| Crystal | Symmetry | Theory | Result |
|---|---|---|---|
| Ti4SiC2Sb | P-6m2 | r²SCAN | mean Bader charge (Ti) 1.52 e; mean Bader charge (Si) -1.09 e; mean Bader charge (C) -2.05 e; mean Bader charge (Sb) -0.90 e |
| hcp rhodium metal | - | r²SCAN | mean Bader charge (Rh) 0.00 e |
| CsCl-type YAu | - | r²SCAN | mean Bader charge (Y) 1.74 e; mean Bader charge (Au) -1.74 e |
| CaMg2Ag2Sn2 | R-3m | r²SCAN | mean Bader charge (Ca) 1.41 e; mean Bader charge (Mg) 1.53 e; mean Bader charge (Ag) -0.93 e; mean Bader charge (Sn) -1.30 e |
| Ba3SrAg2 | C2/m | r²SCAN | mean Bader charge (Ba) 0.68 e; mean Bader charge (Sr) 0.69 e; mean Bader charge (Ag) -1.36 e |
| SrMg2Au | Cmcm | r²SCAN | mean Bader charge (Sr) 1.29 e; mean Bader charge (Mg) 0.94 e; mean Bader charge (Au) -3.17 e |
| YCr6Si6 | Amm2 | r²SCAN | mean Bader charge (Y) 1.61 e; mean Bader charge (Cr) 0.41 e; mean Bader charge (Si) -0.68 e |
| CuRhSe2 | P21/m | r²SCAN | mean Bader charge (Cu) 0.30 e; mean Bader charge (Rh) 0.37 e; mean Bader charge (Se) -0.34 e |
| Y4Mg3Au | P4/mmm | r²SCAN | mean Bader charge (Y) 1.19 e; mean Bader charge (Mg) -0.85 e; mean Bader charge (Au) -2.23 e |
| Ni2Al2Si | Pmmn | r²SCAN | mean Bader charge (Ni) -1.86 e; mean Bader charge (Al) 1.91 e; mean Bader charge (Si) -0.11 e |
| CsNaSnF6 | P312 | r²SCAN | mean Bader charge (Cs) 0.96 e; mean Bader charge (Na) 0.91 e; mean Bader charge (Sn) 2.82 e; mean Bader charge (F) -0.78 e |
| La3PdAg | P-1 | r²SCAN | mean Bader charge (La) 1.02 e; mean Bader charge (Pd) -1.67 e; mean Bader charge (Ag) -1.39 e |
| InTi5Te8 | C2/m | r2SCAN+rVV10 | mean Bader charge (In) 0.61 e; mean Bader charge (Ti) 1.40 e; mean Bader charge (Te) -0.95 e |
| HfAuZn2 | P4/mmm | r²SCAN | mean Bader charge (Hf) 1.62 e; mean Bader charge (Au) -1.35 e; mean Bader charge (Zn) -0.14 e |
| La5Sc | Cmmm | r²SCAN | mean Bader charge (La) 0.04 e; mean Bader charge (Sc) -0.21 e |
| copper magnesium tin selenide | Pmn21 | r²SCAN | mean Bader charge (Cu) 0.43 e; mean Bader charge (Mg) 1.64 e; mean Bader charge (Sn) 1.23 e; mean Bader charge (Se) -0.93 e |
| Ti2TaCo3 | Imma | r²SCAN | mean Bader charge (Ti) 1.34 e; mean Bader charge (Ta) 0.76 e; mean Bader charge (Co) -1.15 e |
| K2CuSb | Cmcm | r2SCAN+rVV10 | mean Bader charge (K) 0.74 e; mean Bader charge (Cu) -0.26 e; mean Bader charge (Sb) -1.22 e |
| NaInP2O7 | P21/c | r²SCAN | mean Bader charge (Na) 0.91 e; mean Bader charge (In) 2.14 e; mean Bader charge (P) 3.88 e; mean Bader charge (O) -1.55 e |
| CaZr2Ir3 | P4/mmm | r²SCAN | mean Bader charge (Ca) 1.34 e; mean Bader charge (Zr) 1.78 e; mean Bader charge (Ir) -1.63 e |
| WFe4Zn | F-43m | r²SCAN | mean Bader charge (W) 0.28 e; mean Bader charge (Fe) -0.11 e; mean Bader charge (Zn) 0.18 e |
| KNaIrBr6 | P312 | r2SCAN+rVV10 | mean Bader charge (K) 0.85 e; mean Bader charge (Na) 0.87 e; mean Bader charge (Ir) 0.87 e; mean Bader charge (Br) -0.43 e |
| PbCuInCl6 | P-31c | r2SCAN+rVV10 | mean Bader charge (Pb) 1.35 e; mean Bader charge (Cu) 0.73 e; mean Bader charge (In) 1.74 e; mean Bader charge (Cl) -0.64 e |
| La8AsP3S4 | R-3m | r2SCAN+rVV10 | mean Bader charge (La) 1.65 e; mean Bader charge (As) -1.75 e; mean Bader charge (P) -1.83 e; mean Bader charge (S) -1.49 e |